{"formula": "Pt in place of one Ti atom 1.0 Å below the Si-terminated C49-TiSi2(021) surface", "case": "axes a < c < b", "xc": "rev-vdW-DF2", "remark": "the real surface would probably be partly covered by its own adatoms", "height h of Pt above the top atoms of the bare surface [Å]": -1.35, "distance of Pt from the ideal lattice position [Å]": 0.47, "closest platinum–silicon contact distance [Å]": 2.41, "Bader charge of the platinum atom [e]": -1.35, "maximum relaxation distance of any host atom [Å]": 0.47}